Computed values

Compound, Space group, System, experimental value, Functional, Remark, Result
Cu₂SiTeS₂ (1 0 0) surface, Cmc2₁, -, -, r²SCAN, -, surface energy per unit area 0.30 J/m²
Ba5Ru2O9(O2), C2/c, -, -, r²SCAN, -, E_form -2.27 eV/atom
V4Ge2C, P-62m, (11-20) surface, -, r²SCAN, "on the VGe side of (11−20), O next to V, H to Ge and V", DFT-r2SCAN energy of side-by-side H₂O dissociation products -2.17 eV
Ni₅Si₂, P4/mmm, -, Ni5Si2 (P321): formation enthalpy = -302 kJ/mol (298 K), r²SCAN, -, E_form -0.43 eV/atom
ScInN2, Pmma, -, -, HSE06, -, calculated Eg (direct) 2.09 eV
AgCo₇Ge₈Te₈, P1, -, -, r²SCAN, -, bulk modulus K 99 GPa
SrCu₂Si₂, I4/mmm, -, -, r²SCAN, -, density 5.22 g/cm³; energy relative to competing phases 16 meV per atom; energy of cohesion 4.16 eV/atom; density of states at the Fermi level 0.31 per eV per atom
BaMgBiF, P4/nmm, Pb incorporated on the Bi sublattice, -, "r²SCAN+rVV10, against HSE06's band edges", -, donor ionization energy 1.34 eV; acceptor ionisation energy (EA − EV) 0.35 eV; depth ΔE of the deepest defect level from the closer of Ec and Ev 0.35 eV
TaGa3, I4/mmm, (101) surface, -, r²SCAN, -, work function φ 4.35 eV
ordered Ga₀.₅Al₀.₅As₀.₅P₀.₅, R3m, -, -, r²SCAN, -, bulk modulus K 82 GPa
Zr₄O₅N₂, Cm, -, -, r²SCAN+rVV10, -, E_form -2.94 eV/atom
Ca₃₅RuN₁₂Te₁₈, P1, -, -, r²SCAN+rVV10, -, E_form -1.51 eV/atom
Sr₁₆Rh₈Ta₇SbO₄₈, I4/m, -, -, "r²SCAN, without spin-orbit coupling, over all directions", -, electron band mass 0.67 m_0
L12 TiAl₃, Pm-3m, interstitial B atom, -, r²SCAN, -, change in cell volume induced by one extra boron atom 11.0 Å3; change in total magnetic moment of the cell on adding one B atom 0.00 Bohr magnetons
Ca2TaMoO6, P21/c, "(001) surface, on: cation", -, r²SCAN+U, with the H2O split, energy change upon H₂O adsorption on a metal or metalloid ion -1.79 eV; ΔΔE_ads(H₂O − NH₃) at a metal/metalloid ion site -0.42 eV
Pt₁₅VSe₁₆, Fmm2, -, -, HSE06, -, calculated band gap 0.82 eV